Compound & Symmetry & Case & Functional & Computed band gap [eV] \\
\hline
(11-20) rhombohedral ScTe$_2$Sb$_3$Se surface & R3m & 10.4-Å-thick slab & DFT (PBEsol) & 0.00 \\
(111) Ge surface & - & hydrogen-terminated film, 6.7 Å thick & HSE03 & 1.09 \\
orthorhombic ThWB$_4$ & Cmmm & - & DFT (PBEsol) & 0.00 \\
Li2AgPb & F-43m & (110) surface, 9.4 Å film & DFT (PBEsol) & 0.00 \\
orthorhombic WTeMoO$_9$ & Amm2 & - & HSE06@PBE & 2.69 \\
(11-20) trigonal YAlN$_2$ surface & P3m1 & 6.9-Å-thick slab & DFT (PBE) & 1.94 \\
CsTlI2 & P-3m1 & - & HSE06@PBE & 3.57 \\
Mo4Se7S & R3m & sheet, 1 layer & HSE06@PBE & 1.93 \\